| crystal | case | theory | remark | shortest Cl-F bond distance [Å] | maximum bond distance r<sub>max</sub>(Cl–F) [Å] | Cl(adsorbate)-N(surface) bond distance [Å] | vertical position with respect to the top non-H surface atom prior to adsorption [Å] |
|---|---|---|---|---|---|---|---|
| Si(100)-(2×1), with one NH2 and one H on each dimer, and every NH2 on the same side of the row | Cl atom (bonded to 3 F, and to N of the surface) of intact adsorbed ClF3, coverage 0.85 per nm² | r2SCAN+rVV10 | at best metastable, as a reacted form is lower | 1.79 | 1.83 | 2.05 | 0.8 |